crystal, case, theory, remark, "Δ(2γ_int) per solute atom in the Rice-Wang model, solute in the as-cleaved position (negative = embrittling) [eV]"
S impurity at the Σ7 (321)[-111] symmetric tilt grain boundary of face-centered cubic Ir, solute coverage of one atom per 0.83 nm², DFT-PBEsol, only its sign in r2SCAN was checked against measurements, -1.62